Q: What does r2SCAN + T-matrix and Boltzmann transport give for a substitutional W impurity (WSi) in Si-I (charge state -1, 1 unpaired electron, free-carrier scattering neglected, defect concentration 1 × 10²⁰ cm⁻³) (remark: this method missed its lab check on dopants that give free carriers; leaves out scattering by the defect's spin or reorientation; sensitive to a small gap between the defect's levels)?
A: The mean phonon-defect scattering rate at 1 THz (mass perturbation only) is 1.1 ns⁻¹, the mean phonon-defect scattering rate at 1.5 THz (mass perturbation only) is 9.5 ns⁻¹, the mean phonon-defect scattering rate at 2 THz (mass perturbation only) is 96 ns⁻¹, the mean phonon-defect scattering rate at 3 THz (mass perturbation only) is 180 ns⁻¹, the mean phonon-defect scattering rate at 4 THz (mass perturbation only) is 78 ns⁻¹ and the mean phonon-defect scattering rate at 6 THz (mass perturbation only) is 73 ns⁻¹.

Q: What does HSE06 ΔSCF on r2SCAN+rVV10 geometries give for a C atom (in a molecule with no bond to the surface; bonded to 2 H and 2 C) of intact adsorbed (3-aminopropyl)triethoxysilane on α-cristobalite SiO2(101) surface with 2.4 OSi(CH3)3 and 2.4 OH groups per nm² (θ = 0.61 nm⁻²) (remark: not checked against measurements; one of several forms of this termination)?
A: The core-level C 1s binding-energy shift (relative to C bonded to 2 H and 2 C in gaseous APTES) is -0.48 eV.

Task: estimate the r²SCAN result for vacancy-mediated migration of Bi in N1 Nb2 [P-31m] (replacing niobium, with a niobium-site vacancy as its partner) (remark: not checked against measurements; activation energies built on it missed their lab check).
Answer: activation energy for migration within the (001) plane 4.26 eV, upper limit on the migration energy for diffusion in all three dimensions 4.72 eV and highest saddle-point energy for solute jumps, relative to the most stable solute–vacancy pair 4.25 eV

Task: estimate the ωB97X-D3(BJ) result for the transition state of the gas-phase abstraction Rh(EtCp)(chd) + Br → Rh(cyclo[C(CHCH3)CHCHCHCH])(chd) + HBr (doublet path; chd: 1,3-cyclohexadiene).
Answer: breaking carbon–hydrogen bond distance 1.46 angstrom, breaking-bond C-H MBO 0.38, Br-H distance (forming bond) 1.61 angstrom and BO_Mayer(Br–H) of the forming bond 0.62